We ran HSE06 hybrid DFT on Mg₁₀(CN₂)₉Cl₂ (No. 164) and found that its theoretical band gap is 5.15 eV.

We ran an optimally tuned hybrid with spin-orbit coupling on TlSbO₃ (No. 160) and found that its theoretical band gap is 2.50 eV.

When KTaSeS (P63mc) is calculated with HSE06 hybrid DFT, the theoretical band gap is 1.21 eV.

We ran DD-r2SCANH with spin-orbit coupling on Cd3Te2S (P3m1) and found that its theoretical band gap is 0.99 eV.

When CaF2 (Fm-3m) is calculated with HSE06 hybrid DFT, the theoretical band gap is 9.54 eV. Measurements on it find a band gap of 12.0 eV (fluorite).

We ran r2SCAN+rVV10 on Rb₂Co₃Ni₆In₆Sn₅ (No. 166) and found that its theoretical band gap is 0.00 eV.

When Li₄BiInO₆ (No. 13) is calculated with r2SCAN meta-GGA, the theoretical band gap is 1.25 eV.

When BaZnIn₆ (No. 123) is calculated with r2SCAN meta-GGA, the theoretical band gap is 0.00 eV.

When Rb₂Bi₆O₃S₆Cl₂ (No. 2) is calculated with HSE06 hybrid DFT, the theoretical band gap is 1.37 eV.

When Si3O3N2 (Cmc21) is calculated with HSE06 hybrid DFT, the theoretical band gap is 6.57 eV.

When Ag₇CmTiV₇O₈F₃₂ (No. 1) is calculated with HSE06 hybrid DFT, the theoretical band gap is 2.22 eV.

When Li₂SiS₃ (No. 36) is calculated with HSE06 hybrid DFT, the theoretical band gap is 4.13 eV.

We ran HSE06 hybrid DFT on MgTiTeO6 (P321) and found that its theoretical band gap is 4.17 eV.

We ran HSE06 hybrid DFT on Bi₂Mn₃InO₁₁ (No. 201) and found that its theoretical band gap is 0.00 eV.

When KBa₂Nb₂MoO₉ (No. 164) is calculated with r2SCANh, the theoretical band gap is 1.09 eV.

When LiMgAl₄V₆O₁₆ (No. 160) is calculated with r2SCAN meta-GGA, the theoretical band gap is 0.00 eV.